Computed values

Task: estimate the DFT (PBE) result for Heusler MnCo₂Si (space group Fm-3m, #225) (lattice parameters set to MnCo₂Ge values).
Answer: total magnetic moment per atom 1.25 Bohr magnetons per atom
When unstrained MnCo2Si (Fm-3m) is measured, the saturation moment per atom is 1.27 μB.

Q: What does WC give for tetragonal MnCoPt₃Pd₃ (space group P-4m2, #115) (uniaxial [001] strain of -3.6%)?
A: The total magnetic moment per atom is 0.95 Bohr magnetons per atom.

Task: estimate the HSE06 hybrid DFT result for rhombohedral KNdTe₂ (space group R-3m, #166).
Answer: total magnetic moment per atom 0.75 Bohr magnetons per atom

Q: What does r2SCAN meta-GGA give for trigonal PdNi (space group P-3m1, #164) (-1% (0001) biaxial strain)?
A: The total magnetic moment per atom is 0.53 Bohr magnetons per atom.

Task: estimate the DFT (PBE) result for tetragonal FeCo₃ (space group P4/mmm, #123).
Answer: total magnetic moment per atom 1.89 Bohr magnetons per atom

Q: What does DFT-LDA give for monoclinic Cr₃Se₄ (uniaxial [010] strain of +2%)?
A: The total magnetic moment per atom is 1.40 Bohr magnetons per atom.

Task: estimate the DFT (PBEsol) result for tetragonal IrMn (space group P4/mmm, #123) (uniaxial [110] strain of +3%, laterally clamped) (remark: doubtful).
Answer: total magnetic moment per atom 0.55 Bohr magnetons per atom

Q: What does r2SCAN meta-GGA give for cubic Tl₂InCrF₆ (space group Fm-3m, #225)?
A: The total magnetic moment per atom is 0.00 Bohr magnetons per atom.